compound; space group; system; theory; remark; E_f [eV]
tetragonal KAgSe; #129; neutral vacant silver site, 24-atom cell, from the pure elements; r2SCAN meta-GGA; -; 0.73
LiAgCl2; I-42d; neutral Li-on-Ag antisite, 32-atom cell, from the pure elements; MS1; doubtful: it includes the strain energy of another functional's geometry; -3.04
tetragonal Zr4FeCu3; #123; neutral vacant iron site, 32-atom cell, from the pure elements; TM; doubtful: it includes the strain energy of another functional's geometry; 1.23
tetragonal TiNbSn4; #140; neutral vacant tin site, 24-atom cell, from the pure elements; DFT (PBEsol); -; 2.28
tetragonal MgRh2Si; #123; neutral antisite rhodium on the silicon sublattice, 32-atom cell, from the pure elements; rSCAN; doubtful: it includes the strain energy of another functional's geometry; 2.34
TaW4MoN6; P-6m2; neutral C interstitial, 48-atom cell, from the pure elements; r2SCAN meta-GGA; doubtful; 1.93
monoclinic Ca3Sc2HfAs6; #12; neutral vacant arsenic site (site 2 of 2), 36-atom cell, from the pure elements; HSE06 hybrid DFT; doubtful: it includes the strain energy of another functional's geometry; 0.68
cubic MoCu3Se4; #215; neutral antisite selenium on the molybdenum sublattice, 32-atom cell, from the pure elements; DFT (PBEsol); -; 1.84
Mg2Zn4S5Se; Cm; neutral Mg vacancy (site 1 of 2), 36-atom cell, from the pure elements; r2SCAN meta-GGA; -; 6.14
monoclinic Sn3Si5; #6; neutral vacant silicon site (site 5 of 5), 32-atom cell, Sn-rich; SevenNet-0 (machine-learned potential); -; 1.27
monoclinic Y4RuIr; #15; neutral vacant yttrium site (4-fold site), 24-atom cell, from the pure elements; BEEF-vdW; doubtful: it includes the strain energy of another functional's geometry; 1.97
cubic RuIr7; #225; neutral vacant iridium site (next to 12 Ir), 32-atom cell, Ir-rich; PET-OMat-S (machine-learned potential); -; 1.80
hexagonal Nb2WAlC2; #186; neutral vacant carbon site (next to 6 Nb), 48-atom cell, from the pure elements; DFT (PBEsol); doubtful; 1.47
tetragonal HfZrMoRh; #99; neutral antisite molybdenum on the rhodium sublattice, 32-atom cell, from the pure elements; r2SCAN meta-GGA; -; 2.12
Zr5Ti5Ge6; Amm2; neutral Ti vacancy (5-fold site), 32-atom cell, from the pure elements; r²SCAN+SOC; doubtful: it includes the strain energy of another functional's geometry; 2.93
rhombohedral InGa3Te2Se2; #160; neutral vacant selenium site (site 1 of 2), 32-atom cell, from the pure elements; DFT-LDA; doubtful: it includes the strain energy of another functional's geometry; 2.34
cubic WPdNi4; #216; neutral vacant tungsten site, 24-atom cell, from the pure elements; HSE06 hybrid DFT; doubtful: it includes the strain energy of another functional's geometry; 2.57
Ta2NbW3; Cmmm; neutral Ta-on-Nb antisite, 36-atom cell, from the pure elements; HSE06 hybrid DFT; doubtful: it includes the strain energy of another functional's geometry; -0.11
rhombohedral Sc4Pd2CuIn; #166; neutral antisite indium on the palladium sublattice, 32-atom cell, from the pure elements; r²SCAN+SOC; -; 0.84
InAlSb2; Pm; neutral Al vacancy (site 1 of 3), 48-atom cell, from the pure elements; DFT-LDA; doubtful; 2.34
Pt5InBi; P4/mmm; neutral In vacancy, 28-atom cell, from the pure elements; r²SCAN+SOC; doubtful: it includes the strain energy of another functional's geometry; 2.53
TaPt2SSe5; P3m1; neutral Se vacancy (site 5 of 5), 36-atom cell, from the pure elements; rev-vdW-DF2; doubtful: it includes the strain energy of another functional's geometry; 1.66
orthorhombic Si3C2Ge; #31; neutral carbon interstitial, 24-atom cell, from the pure elements; r²SCAN-L; doubtful: it includes the strain energy of another functional's geometry; 1.75
TaNbMoP3; Cm; neutral P vacancy (next to 2 Mo, 1 Nb and 3 Ta), 36-atom cell, from the pure elements; DFT (PBEsol); -; 4.21